{"compound": "Σ3 (112)[1-10] symmetric tilt CSL boundary in CsCl-type RhAl with Rh substituted by Ni", "system": "most energetically favourable site, 1 impurity atom per 0.87 nm²", "method": "r2SCAN", "shortest Ni-Al distance from the solute [Å]": 2.45, "shortest Ni-Rh distance from the solute [Å]": 2.71, "Bader charge of the Ni solute [e]": -1.16, "Voronoi volume of the Ni solute [Å³]": 13.3}
{"compound": "GaAs", "system": "Cu_Ga–H_i, total spin moment of 1 μB in the 0 charge state and 0 μB in the -1 charge state", "method": "r2SCAN", "remark": "depends on the cell's size; such energies were too low in their lab check", "vertical emission energy if radiative (electron capture at charge 0) [eV]": 0.75, "vertical photoionization energy (electron release from charge -1) [eV]": 0.86, "vertical emission energy if radiative (hole capture at charge -1) [eV]": 0.10, "vertical photoionization energy (hole release from charge 0) [eV]": 0.21}
{"compound": "monoclinic ZrO2", "system": "C_O–Ta_Zr, charge 0, spin 1/2, on the O site with 4 Zr at a mean 2.21 Å, about C1 symmetry, nucleus: Zr with 6 O at 2.04 to 2.31 Å and 1 C at 2.25 Å, 2.25 Å from the atom with the most spin", "method": "HSE06", "remark": "not checked against measurements; this charge is never the stable one", "quadrupole coupling eQVzz/h of ⁹¹Zr [MHz]": -25.2, "field-gradient asymmetry η": 0.32}
{"compound": "amorphous GaZnO_x (Ga/Zn = 5/1)", "system": "O atom (bonded to 2 Ga and 1 Zn at 1.81 to 2.02 Å), pristine, quenched model 3", "method": "HSE06 on r2SCAN geometries", "remark": "such values missed their lab check; a learned potential made the glass", "quadrupole coupling C_Q of ¹⁷O [MHz]": 4.15}
{"compound": "(001)-(2×1) surface of Ge, clean away from the reaction site", "system": "reaction GeCl3* → GeCl2* + Cl* (decomposition of an adsorbed fragment; the group's Cl moves to a surface Ge atom that is two bonds from its site, and its Ge atom bonds to a surface Ge atom that is bonded to its site) at neighbouring atoms of two dimers in one row (Ge-GeCl3 and Ge-Cl), cell cross-section 2.56 nm² parallel to the surface", "method": "HSE06-D3(BJ)//r2SCAN+rVV10", "remark": "not checked against measurements; other bonds change too; the surface rearranged as it relaxed", "reaction energy [eV]": 0.21}
{"compound": "diamond (C)", "system": "Be_C–Sn_C, charge +1, spin 1/2, about Cs symmetry, nucleus: Be with 6 C at 1.67 to 1.85 Å and 1 Sn at 2.08 Å, part of the defect, 3.55 Å from the atom with the most spin", "method": "HSE06", "isotropic ⁹Be hyperfine coupling a [MHz]": 1.02, "axial ⁹Be hyperfine coupling b (A∥ = a + 2b) [MHz]": -0.92, "quadrupole coupling eQVzz/h of ⁹Be [MHz]": 1.25, "field-gradient asymmetry η": 0.55, "net spin on the atom (in its Voronoi cell) [electrons]": 0.021, "net p spin on the atom (in its PAW sphere) [electrons]": 0.019}
{"compound": "Ruddlesden-Popper Ba4Zr3O10", "system": "(001) film at 0% biaxial strain, space group Cmce", "method": "PBEsol", "remark": "not checked against measurements; its symmetry isn't settled", "strain energy relative to the stress-free cell [meV per formula unit]": 0.2, "mean in-plane stress (positive if tensile) [GPa]": 0.0}
{"compound": "Si2N2O", "space_group": "Cmc21", "system": "Al on Si's site next to Al on Si's site, charge -1, spin 1/2, about C1 symmetry, nucleus: Al with 1 O at 1.70 Å and 3 N at 1.81 to 1.88 Å, part of the defect, 1.88 Å from the atom with the most spin", "method": "r2SCAN on HSE06 geometries", "remark": "the isotropic part lacks core polarization", "isotropic ²⁷Al hyperfine coupling a [MHz]": -24.1, "axial ²⁷Al hyperfine coupling b (A∥ = a + 2b) [MHz]": 0.60}